Substitutional Ge on the Al site in orthorhombic lutetium orthoaluminate (No. 74) (1 in 8) was studied in r2SCAN+D3(BJ)-ATM, where its theoretical widest gap near the Fermi level equals 5.277 eV and its theoretical gap between filled and empty levels equals 0.000 eV.
Within DD-r2SCANH, monoclinic manganese(IV) chloride (No. 13) is found to have a theoretical widest gap near the Fermi level of 2.044 eV, a theoretical gap between filled and empty levels of 2.044 eV and a largest spin moment on one atom of 3.106 μB.
A neutral N vacancy (site 2 of 2) in rhombohedral Ga3N2P (No. 146) (24-atom cell) was studied in LDA, where its theoretical widest gap near the Fermi level equals 0.433 eV and its theoretical gap between filled and empty levels equals 0.000 eV.
Substitutional C on the N site (site 5 of 7) in rhombohedral indium gallium aluminum nitride InGa2Al4N7 (No. 160) (1 in 21) was studied in PBEsol (remark: doubtful: the moment doesn't fit the electron count, so bands are partly filled on this k-mesh), where its theoretical widest gap near the Fermi level equals 0.773 eV and its theoretical gap between filled and empty levels equals 0.000 eV.
A neutral Na vacancy (site 3 of 3) in orthorhombic sodium plutonium oxide Na3PuO4 (No. 69) (32-atom cell) was studied in HSE06, where its theoretical widest gap near the Fermi level equals 1.563 eV, its theoretical gap between filled and empty levels equals 0.040 eV, its net spin moment of the cell equals 11 μB and its largest spin moment on one atom equals 3.176 μB.
Within RS-DDH, neutral antisite Cd on the Zn sublattice (site 1 of 2) in monoclinic magnesium cadmium zinc oxide MgCd3Zn2O6 (No. 8) (24-atom cell) is found to have a theoretical widest gap near the Fermi level of 2.126 eV and a theoretical gap between filled and empty levels of 2.126 eV.
Within r2SCAN+D3(BJ), substitutional Br on the S site in monoclinic SnGeSSe3 (No. 11) (1 in 4) is found to have a theoretical widest gap near the Fermi level of 0.449 eV and a theoretical gap between filled and empty levels of 0.000 eV.
Substitutional Sr on the La site in tetragonal barium lanthanum zinc sulfide BaLa2ZnS5 (No. 140) (1 in 8) was studied in r2SCAN, where its theoretical widest gap near the Fermi level equals 2.054 eV and its theoretical gap between filled and empty levels equals 0.000 eV.
Substitutional Ga on the In site (next to 3 As and 1 P) in trigonal Al4In2P3As3 (No. 156) (1 in 8) was studied in r2SCAN, where its theoretical widest gap near the Fermi level equals 1.426 eV and its theoretical gap between filled and empty levels equals 1.426 eV.
Within HSE06, a neutral O vacancy (site 3 of 6) in triclinic hafnium titanium oxide HfTi2O6 (No. 1) (36-atom cell) is found to have a theoretical widest gap near the Fermi level of 2.562 eV, a theoretical gap between filled and empty levels of 1.605 eV and a largest spin moment on one atom of 0.705 μB.
As measured, CdS (wurtzite, zincblende) has a band gap of 2.42 eV (300 K, direct). hexagonal cadmium(II) sulfide (No. 186) was studied in MN12-SX, where its theoretical widest gap near the Fermi level equals 1.990 eV and its theoretical gap between filled and empty levels equals 1.990 eV.
Within HSE06, Se substituting for Sb in Ga4NAs2Sb (I-4) (1 in 4) is found to have a theoretical widest gap near the Fermi level of 0.289 eV and a theoretical gap between filled and empty levels of 0.000 eV.
F substituting for Cl (site 1 of 2) in CsK2InCl6 (R3) (1 in 18) was studied in r2SCAN, where its theoretical widest gap near the Fermi level equals 4.396 eV and its theoretical gap between filled and empty levels equals 4.396 eV.
When undoped AgAlS2 (chalcopyrite, I-42d) is measured, the band gap is 3.13 eV. Within r2SCAN+rVV10, substitutional Ni on the Al site in chalcopyrite silver aluminum disulfide (No. 122) (1 in 10) is found to have a theoretical widest gap near the Fermi level of 1.593 eV and a theoretical gap between filled and empty levels of 0.508 eV.
Substitutional F on the Cl site (site 3 of 3) in rhombohedral trirhenium nonachloride (No. 166) (1 in 18) was studied in HISS (remark: doubtful: a missing or small moment may come from starting with too little spin, or none), where its theoretical widest gap near the Fermi level equals 1.577 eV and its theoretical gap between filled and empty levels equals 1.577 eV.
Within HSE06, GaAl5P3As3 (Pmm2) is found to have a theoretical widest gap near the Fermi level of 2.027 eV and a theoretical gap between filled and empty levels of 2.027 eV.
Within rVV10, I substituting for Cl (site 2 of 3) in TiN3Cl3 (P-1) (1 in 12) is found to have a theoretical widest gap near the Fermi level of 1.663 eV and a theoretical gap between filled and empty levels of 1.663 eV.
Within HSEsol, a neutral S vacancy (site 1 of 2) in orthorhombic magnesium monosulfide (No. 59) (72-atom cell) is found to have a theoretical widest gap near the Fermi level of 2.850 eV and a theoretical gap between filled and empty levels of 2.850 eV.
Within evGW@r2SCAN, substitutional Pb on the Sn site in tetragonal magnesium tin selenide Mg3SnSe4 (No. 121) (1 in 5) is found to have a theoretical widest gap near the Fermi level of 2.176 eV and a theoretical gap between filled and empty levels of 2.176 eV.
Experiment gives WTe2 (1T', 6-layer polytype) a band gap of 0.06 eV (quantum spin Hall monolayer on bilayer graphene/6H-SiC, ARPES). 2H-tungsten(IV) telluride was studied in HSE12s, where its theoretical widest gap near the Fermi level equals 1.134 eV and its theoretical gap between filled and empty levels equals 1.134 eV.
Sb substituting for Se in Ag3NO3Se (R3c) (1 in 4) was studied in r2SCAN, where its theoretical widest gap near the Fermi level equals 0.704 eV and its theoretical gap between filled and empty levels equals 0.000 eV.
Within HISS, the neutral H interstitial in tetragonal lithium manganese antimonide LiMnSb (No. 129) (24-atom cell) is found to have a theoretical widest gap near the Fermi level of 0.618 eV, a theoretical gap between filled and empty levels of 0.618 eV, a net spin moment of the cell of 1 μB and a largest spin moment on one atom of 4.598 μB.
ZnSnAsSb (Cc) was studied in HSE06, where its theoretical widest gap near the Fermi level equals 0.445 eV and its theoretical gap between filled and empty levels equals 0.445 eV.
Within SCAN, substitutional I on the Se site (site 1 of 2) in triclinic Pb7S2Se3Te2 (No. 2) (1 in 6) is found to have a theoretical widest gap near the Fermi level of 0.755 eV and a theoretical gap between filled and empty levels of 0.000 eV.
A neutral Sb interstitial in In2PSb (Pm) (24-atom cell) was studied in HSE06, where its theoretical widest gap near the Fermi level equals 0.233 eV and its theoretical gap between filled and empty levels equals 0.000 eV.
A neutral Te vacancy (next to 2 Cd and 2 Zn) in monoclinic ZnCd3Se2Te2 (No. 6) (32-atom cell) was studied in evGW@r2SCAN, where its theoretical widest gap near the Fermi level equals 2.202 eV and its theoretical gap between filled and empty levels equals 2.202 eV.
Within PBEsol, substitutional As on the Se site in tetragonal silver zinc aluminum selenide AgZn2AlSe4 (No. 121) (1 in 16) is found to have a theoretical widest gap near the Fermi level of 0.826 eV and a theoretical gap between filled and empty levels of 0.000 eV.
Within HSE06, substitutional Cl on the Se site (site 1 of 4) in trigonal Cd3MgSe2Te2 (No. 156) (1 in 12) (remark: doubtful: differences from other cells or methods may come from unequal k-meshes, smearings or other settings) is found to have a theoretical widest gap near the Fermi level of 0.769 eV, a net spin moment of the cell of 0.000 μB and a largest spin moment on one atom of 0.000 μB.
Sr2RuAgO6 (R3) was studied in HSE06, where its theoretical widest gap near the Fermi level equals 0.964 eV, its theoretical gap between filled and empty levels equals 0.964 eV and its largest spin moment on one atom equals 1.495 μB.
In experiments on undoped TiS3 (P21/m), the band gap is 1.3 eV. Substitutional Co on the Ti site in monoclinic titanium trisulphide (No. 11) (12.5% Co) was studied in HSE06 (remark: doubtful: the run may have ended in a false, metastable or unconverged electronic or spin state), where its theoretical widest gap near the Fermi level equals 1.007 eV, its theoretical gap between filled and empty levels equals 0.000 eV and its largest spin moment on one atom equals 0.123 μB.
Within HSE06, substitutional Al on the In site in orthorhombic lutetium indium oxide LuInO3 (No. 62) (1 in 8) is found to have a theoretical widest gap near the Fermi level of 4.307 eV and a theoretical gap between filled and empty levels of 4.307 eV.
When undoped V2O5 (Pmmn) is measured, the band gap is 2.34 eV. Within GW (G0W0@r2SCAN), substitutional Se on the vanadium site (4-fold site) in β-vanadia (No. 11) (1 in 8) (remark: doubtful) is found to have a theoretical widest gap near the Fermi level of 1.267 eV.